DFT results

Within ωB97X-D3(BJ), the formation of Rh(SiH₂Cl)(PF₃)₂ from RhCl(PF₃)₂ and SiH₂ via gas-phase insertion is found to have a Hirshfeld charge at the Rh center of the product of 0.05 e and a Hirshfeld charge at the Si center of the product of 0.19 e.
the homogeneous gas-phase addition reaction Rh(acac)(1,5-COD) + Si₂H₆ → Rh(SiH₃)₂(acac)(1,5-COD) (acac: acetylacetonate, cod: 1,5-cyclooctadiene) was studied in ωB97X-D3(BJ), where its Hirshfeld charge at the Rh center of the product equals 0.28 e.
the gas-phase oxidative addition Rh(Me-amd)(CO)2 + SiH4 → RhH(Me-amd)(SiH3)(CO)2 (Me-amd: N,N'-dimethylacetamidinate) was studied in ωB97X-D3(BJ), where its Hirshfeld charge at the Rh center of the product equals 0.27 e.
the formation of RhH(SiH₃)Cl(PF₃) from RhCl(PF₃) and SiH₄ by gas-phase oxidative addition was studied in ωB97X-D3(BJ), where its Hirshfeld charge at the Rh center of the product equals 0.21 e.
the gas-phase oxidative addition Rh(EtCp) + SiH2Cl2 → Rh(SiH2Cl)(EtCp)Cl was studied in ωB97X-D3(BJ), where its Hirshfeld charge at the Rh center of the product equals 0.28 e.
Within ωB97X-D3(BJ), the gas-phase oxidative addition Rh(acac)(CO) + N2H4 → Rh(acac)(NH2)2(CO) (acac: acetylacetonate) is found to have a Hirshfeld charge at the Rh center of the product of 0.51 e.
Within ωB97X-D3(BJ), the formation of Rh(SiH₂Cl)Cl₂ from RhCl₃ and SiH₂ via gas-phase insertion is found to have a Hirshfeld charge at the Rh center of the product of 0.38 e and a Hirshfeld charge at the Si center of the product of 0.24 e.
the gas-phase oxidative addition RhCp(CO) + CH3CH2I → Rh(C2H5)CpI(CO) was studied in ωB97X-D3(BJ), where its Hirshfeld charge at the Rh center of the product equals 0.34 e.
Within ωB97X-D3(BJ), the formation of [RhH(SiH₃)(acac)(CO)] by gas-phase oxidative addition of SiH₄ to [Rh(acac)(CO)] (acac: acetylacetonate) (remark: the bond is only partly broken in the product) is found to have a Hirshfeld charge at the Rh center of the product of 0.27 e.
the gas-phase oxidative addition Rh(C2H4)(acac) + CH3CH2I → Rh(C2H4)(C2H5)(acac)I (acac: acetylacetonate) was studied in ωB97X-D3(BJ), where its Hirshfeld charge at the Rh center of the product equals 0.42 e.
Within ωB97X-D3(BJ), the gas-phase oxidative addition RhCl(CO) + HCl → RhHCl2(CO) is found to have a Hirshfeld charge at the Rh center of the product of 0.45 e.
the gas-phase oxidative addition Rh(EtCp)(CO) + Si2H6 → Rh(EtCp)(SiH3)2(CO) was studied in ωB97X-D3(BJ), where its Hirshfeld charge at the Rh center of the product equals 0.22 e.